C54-TiSi2, Al dopant on a Si site (AlSi)
functional: r²SCAN
remark: not checked against measurements
lowest principal value of the force dipole tensor (positive when it dilates the crystal): 2.1 eV
second-largest principal component of the elastic dipole tensor (positive if the defect expands the lattice): 3.3 eV
largest eigenvalue of the defect force-dipole tensor (positive when the defect expands the lattice): 5.3 eV